Simulation summary

According to PBE+D3(BJ), a nanosheet of beta-GaS (1-layer) has an enthalpy of formation of -0.7 eV/atom. At the WC level, the HfZrSi2(010) surface (space group P21/m, monoclinic) (film 7.6 angstroms in thickness) (remark: doubtful: it includes the strain energy of another functional's geometry) shows a γ_surf of 2.0 J/m2. According to mBJ, Ge substituting for In in Cs2AgInCl6 double perovskite (space group Fm-3m) (1 in 4) (remark: doubtful) has a net μ_spin per cell of 0.981 μ_B. At the GGA-PBEsol level, the PtNi2(110) surface (space group I4/mmm, tetragonal) (film 7.5 angstroms in thickness) shows a γ_surf of 2.4 J/m2. At the DFT-LDA level, Al_{In} in In (space group I4/mmm, tetragonal) (1/27 substitution) shows a density of states N(E) averaged over approximately EF ± 0.4 eV of 0.422 states/eV per atom. According to PET-OMat-S (machine-learned potential), the (110) surface of Ti2HgSn (space group Pmmm) (7.3 Å film) has a γ_surf of 0.9 J/m2. At the GGA-PBEsol level, a nanosheet of ZrSnSeS3 (remark: doubtful: it includes the strain energy of another functional's geometry) shows an enthalpy of mixing from the two-dimensional end members ZrSnSe4 and ZrSnS4 of the same structure type of -0.583 meV per atom. At the PET-OMat-S (machine-learned potential) level, CdMgSSe (space group P3m1, trigonal) shows a mean atomic volume of 26 A^3/atom. At the r²SCAN level, the Ti3CN2(100) surface (space group C2/m, monoclinic) (film 9.0 angstroms in thickness) shows a mean NN distance of 2.042 Å, a slab thickness d between the centres of the outermost atoms of 7.584 Å and a shortest interatomic contact of 1.994 Å. At the GGA-PBE level, the VNbCN(11-20) surface (space group P3m1, trigonal) (film 7.2 angstroms in thickness) shows a work function of 3.6 eV. According to PBE+D3(BJ), a nanosheet of Ti2S2Se (space group P-3m1, trigonal) (1-layer) has a cleaving energy of 0.4 J/m2. According to HSE, the Al2NP(11-20) surface (space group P3m1, trigonal) (film 3.5 angstroms in thickness) has an ionization energy of 6.4 eV. According to GGA-PBEsol, InTaO4 (space group Cmcm, orthorhombic) (remark: doubtful: it includes the strain energy of another functional's geometry) has an enthalpy of formation of -2.2 eV/atom. At the optB86b-vdW level, the (010) surface of K4HfCS6 (space group Imm2) (17.0 Å film) shows an electron affinity χ of 3.0 eV. According to GGA-PBEsol, the (100) surface of In4AlAs5 (space group I-4m2) (4.3 Å film) has a γ_surf of 0.5 J/m2. At the rev-vdW-DF2 level, a sheet of Hf2ZrSe6 (space group C2/m) (1 layer) shows an ionization energy of 5.7 eV. According to DFT-LDA, the WTi5C6(100) surface (space group C2/m, monoclinic) (film 6.4 angstroms in thickness) has a work function of 4.3 eV. At the rev-vdW-DF2 level, a neutral Ti-on-Ir antisite in A15 Ti3Ir (space group Pm-3n) (32-atom cell) (remark: doubtful: the average over energy may be far from the value at the Fermi level itself, and can even change the other way) shows a density of states N(E) averaged over approximately EF ± 0.4 eV of 1.376 states/eV per atom. According to r2SCAN+D4, the rutile-type MgH2(001) surface (film 9.0 angstroms in thickness) has a theoretical lowest direct band-gap energy E_dir of 4.732 eV. At the r2SCAN+D3(BJ) level, a neutral S-on-Se antisite in a sheet of Ga2SeS (36-atom cell) (remark: doubtful) shows an electron affinity χ of 3.5 eV. According to GGA-PBEsol, a (001)-oriented film of IrGe (thickness ≈ 9 Å, Pb substituted for the outermost Ge) has a density of states N(E) averaged over approximately EF ± 0.2 eV of 0.585 states/eV per atom. According to DFT-LDA, Ga4PAs2Sb (space group Pmm2, orthorhombic) (remark: doubtful: the gap is so narrow that the bands may be inverted) has a directional harmonic mean hole mass ⟨1/mh*⟩⁻¹ of 0.067 m0. According to PBE+D3(BJ), the (11-20) surface of CdZnO2 (space group R3m) (10.1 Å film) has a γ_surf of 1.0 J/m2. According to PBE+D3(BJ), a nanosheet of Mg4H2O5 (space group P-3m1, trigonal) (1-layer) has a directional harmonic mean hole mass ⟨1/mh*⟩⁻¹ of 0.758 m0. At the PBE+D3 level, Ga_{Si} in La2Si3O9 (space group P63/m, hexagonal) (1/6 substitution) (remark: doubtful: the moment doesn't fit the electron count, so bands are partly filled on this k-mesh) shows a net μ_spin per cell of 0.574 μ_B and a max. atomic spin moment ms of 0.109 μ_B. According to r²SCAN, the Fe3Co2(010) surface (space group Fmmm, orthorhombic) (film 7.9 angstroms in thickness) has a work function of 4.9 eV. At the GGA-PBE level, a nanosheet of Bi6TeS5Se3 shows an electron affinity χ of 5.0 eV. According to r²SCAN, Cu_{Ni} in Co3Ni2Si10 (space group P-1, triclinic) (1/4 substitution) has a substitution energy E_sub of 1.6 eV. According to PET-OMat-S (machine-learned potential), Na3Ag2Cl5 (space group Immm, orthorhombic) has a compression modulus of 30 GPa. According to GGA-PBEsol, Ge_{Al} in GaAlN2 (space group Pmc21, orthorhombic) (1/8 substitution) (remark: doubtful: it includes the strain energy of another functional's geometry) has a substitution energy E_sub of 4.1 eV. According to PET-OMAD-S+D3(BJ) (machine-learned potential), a neutral Te-on-S antisite in Ga4Te3S (space group P3m1) (under -2% of biaxial strain in the (0001) plane, 32-atom cell, from the pure elements) has a defect formation energy of 0.6 eV. At the GGA-PBE level, the (100) surface of FeMoAs2 (space group Pmn21) (5.0 Å film) shows a work function of 4.9 eV.